Computed values

Calculations on the (110) surface of Sc2PdAg (P4/mmm) (14.1 Å film) with r²SCAN (remark: doubtful: the k-mesh, or the interpolation on it, may be too coarse) yield a mean density of states in a window of roughly ±0.2 eV centred on EF of 0.737 states/eV per atom.

With HSE, we obtain for the (1 1 0) facet of Sc₄RuAg₃ intermetallic (P4/mmm, tetragonal) (4.6 Å slab) a mean density of states in a window of roughly ±0.2 eV centred on EF of 0.654 states/eV per atom.

Calculations on SrZnGa (Imm2) with r2SCAN+SOC yield a mean density of states in a window of roughly ±0.2 eV centred on EF of 0.405 states/eV per atom.

Calculations on the (1 0 0) facet of lanthanum silver oxide (La₄Ag₂O) (I4/mmm, tetragonal) (12.4 Å slab) with HSE yield a mean density of states in a window of roughly ±0.2 eV centred on EF of 0.866 states/eV per atom.

Calculations on the (1 0 0) facet of strontium ruthenium iron germanide (SrRuFeGe₂) (I-4m2, tetragonal) (8.2 Å slab) with HSE yield a mean density of states in a window of roughly ±0.2 eV centred on EF of 0.343 states/eV per atom, a near-EF spin polarization of 4.43 % and a largest on-site spin moment of 3.016 Bohr magnetons.

With r2SCAN+D3(BJ)-ATM, we obtain for the (0 0 1) facet of Ti₃B₃N (Cmcm, orthorhombic) (7.5 Å slab) a mean density of states in a window of roughly ±0.2 eV centred on EF of 0.456 states/eV per atom.

With r2SCAN+rVV10, we obtain for yttrium cobalt germanide (YCo₂Ge₂) (P4/nmm, tetragonal) a mean density of states in a window of roughly ±0.2 eV centred on EF of 0.706 states/eV per atom.

With HSE, we obtain for the (100) surface of Au8InSn2 (C2/m) (7.4 Å film) a mean density of states in a window of roughly ±0.2 eV centred on EF of 0.313 states/eV per atom.

With GGA-PBEsol, we obtain for Sn2SiGe2 (C2/m) a mean density of states in a window of roughly ±0.2 eV centred on EF of 0.505 states/eV per atom.

Calculations on the (1 0 1) facet of CaSc₄Ga₅ intermetallic (P4/mmm, tetragonal) (9.9 Å slab) with r2SCAN+D3(BJ)-ATM+SOC yield a mean density of states in a window of roughly ±0.2 eV centred on EF of 0.566 states/eV per atom.

Calculations on the (1 0 0) facet of La₄YSn₃ intermetallic (I4/mcm, tetragonal) (12.4 Å slab) with HSE yield a mean density of states in a window of roughly ±0.2 eV centred on EF of 0.750 states/eV per atom.

Calculations on the (0 0 1) facet of MgAgBi intermetallic (P4/nmm, tetragonal) (20.6 Å slab) with GGA-PBEsol yield a mean density of states in a window of roughly ±0.2 eV centred on EF of 0.234 states/eV per atom.